Computed values

Calculations on the H2O2* → 2 OH* step on Rh(111) bearing an adlayer of 9.9 CO/nm² (1.01 nm² of surface per periodic cell) with rev-vdW-DF2 yield a TS bond distance of the cleaving O–O bond of 1.55 Å, an imaginary frequency of the transition state (magnitude, rigid slab) of 257 cm⁻¹, a net adsorbate charge at the transition state from Bader analysis of 0.06 e and a ZPE correction to the forward barrier of -0.04 eV.